Computed values

DFT-PBEsol gives the rhombohedral nickel carbide(10-10) surface (6.5 Å thick film) a work function Φ of 4.91 eV. RPBE gives a thin (010)-oriented layer of TiRe (approximately 9 Å thick, {110} in cubic notation, with hafnium replacing the outermost titanium) a work function Φ of 3.77 eV. DFT-r2SCAN predicts that the monoclinic Ag2CuAl(010) surface [Cm] (4.4 Å thick film) has a work function Φ of 4.31 eV. AM05 predicts that a (100) film of WP (about 9 Å thick) has a work function Φ of 4.91 eV. DFT-PBE predicts that a two-dimensional crystal of monoclinic TiSnS4 [C2/m] (3 monolayers) has a work function Φ of 6.33 eV. PBEsol+D3(BJ) predicts that the rock-salt cadmium selenide(001) surface (11.5 Å thick film) has a work function Φ of 5.21 eV. DFT-PBEsol gives the (100) surface of Ti2SeS [Imm2] (9.9 Å film) a work function Φ of 3.71 eV. PBE+D3(BJ) predicts that the cubic Ba3Sr(110) surface [Fm-3m] (6.8 Å thick film) has a work function Φ of 2.43 eV.